GFN1-xTB (tight binding) gives Si2CGe [Cm] (-2% biaxial strain in the (001) plane) a density of states within about 0.4 eV of the Fermi energy of 0.091 states/eV per atom.
DFT (PBE) gives half-Heusler TiCoSb (-2.4% biaxial strain parallel to (111)) an E(ε) − E(0) of 16.33 meV per atom and an average in-plane stress (σ_xx + σ_yy)/2 (tensile > 0) of -6.393 GPa.
HSE06 hybrid DFT gives ordered AlP₀.₅As₀.₂₅Sb₀.₂₅ [Cm, no. 8] a calculated electronic band gap of 1.36 eV.
DFT (PBEsol) gives Mg₄AsF₅ [P31m, no. 157] (remark: doubtful: the cell's symmetry or starting geometry may have kept it from a lower structure) a ρ_calc of 2.772 g/cc, an average nearest-neighbor distance ⟨d_NN⟩ of 2.102 Å, a lattice parameter a of 6.376 Å, a unit cell dimension c of 4.545 Å and a mean bond length between the F site and its 3 nearest neighbours of 2.148 Å.